Simulation summary

Task: estimate the r2SCAN+rVV10 with HSE06 band edges result for a film of ZrAl3(001) on ZnGa2O4(100) (remark: this method failed a lab check: a barrier's change between two metals on one substrate).
Answer: n-type SBH 0.618 eV and p-type SBH 3.80 eV